Calculated properties

Ag3Cu2 in Fmmm
functional: BEEF-vdW
average volume per atom: 16 Å³ per atom

Ti2ZnGa5 in Cmmm
functional: r2SCAN meta-GGA
average volume per atom: 15 Å³ per atom